{"formula": "Ga4Se3S", "sg": "Cm", "case": "sheet, 1 layer", "xc": "rev-vdW-DF2", "CBM effective mass [m_0]": 0.18}
{"formula": "MgPbSSe", "sg": "C2/m", "xc": "PBEsol", "remark": "doubtful", "CBM effective mass [m_0]": 0.28}
{"formula": "Cd3PbS4", "sg": "Cm", "xc": "N12", "CBM effective mass [m_0]": 0.49}
{"formula": "ZrSe2Br2", "sg": "P-1", "xc": "rVV10", "remark": "doubtful", "CBM effective mass [m_0]": 1.70}
{"formula": "Mo2BiYN6", "sg": "C2/c", "xc": "LDA", "CBM effective mass [m_0]": 0.68}
{"formula": "MgZnGeSiAs4", "sg": "I-4", "xc": "MS1", "CBM effective mass [m_0]": 0.10}
{"formula": "Al5GaTe6", "sg": "Cm", "xc": "HSE06+D3(BJ)", "remark": "doubtful", "CBM effective mass [m_0]": 0.26}
{"formula": "AgCu3Ca4Te4F4", "sg": "I-42m", "xc": "r2SCAN", "CBM effective mass [m_0]": 0.27}
{"formula": "Pb5SSe3Te", "sg": "I4mm", "xc": "rMS-RPBEl", "CBM effective mass [m_0]": 0.64}
{"formula": "ordered WS1.4Se0.6", "sg": "Cm", "xc": "HSE06+D3(BJ)", "CBM effective mass [m_0]": 0.53}
{"formula": "Mg2VI6", "sg": "P-31m", "case": "sheet, 2 layers", "xc": "rVV10", "remark": "doubtful", "CBM effective mass [m_0]": 3.86}
{"formula": "ordered Sr0.5Ca0.5Mg2O3", "sg": "C2/m", "xc": "r2SCAN+rVV10", "CBM effective mass [m_0]": 0.42}
{"formula": "ordered In0.8Ga0.2P0.8As0.2", "sg": "I-4m2", "xc": "HSE06", "CBM effective mass [m_0]": 0.08}
{"formula": "ordered GeS0.5Se0.5", "sg": "Pmc21", "case": "nanosheet, 3 layers", "xc": "LDA", "CBM effective mass [m_0]": 1.83}
{"formula": "Ag2Zn2AlGaTe6", "sg": "P1", "xc": "PBEsol", "remark": "doubtful: the gap is so narrow that the bands may be inverted", "CBM effective mass [m_0]": 0.07}
{"formula": "IrRbTe2", "sg": "R-3m", "xc": "HSE06", "CBM effective mass [m_0]": 0.24}
{"formula": "K2Po", "sg": "Fm-3m", "xc": "TASK", "CBM effective mass [m_0]": 0.36}
{"formula": "WMoSe2Te2", "sg": "C2/m", "xc": "r2SCAN+D3(BJ)", "remark": "doubtful", "CBM effective mass [m_0]": 0.58}
{"formula": "Cu2SiSe3", "sg": "Cmc21", "xc": "r2SCAN", "CBM effective mass [m_0]": 0.13}
{"formula": "SnPb5Se5S", "sg": "Pm", "xc": "r2SCAN", "CBM effective mass [m_0]": 0.14}
{"formula": "Mg2GaAlIn2O8", "sg": "Cm", "xc": "LAK", "CBM effective mass [m_0]": 0.29}
{"formula": "Se3S5", "sg": "P1", "xc": "HSE06+D3(BJ)", "CBM effective mass [m_0]": 0.33}
{"formula": "In5AlAs4P2", "sg": "P1", "xc": "r2SCAN", "CBM effective mass [m_0]": 0.06}
{"formula": "YInV2O8", "sg": "I-4m2", "xc": "HISS", "CBM effective mass [m_0]": 2.04}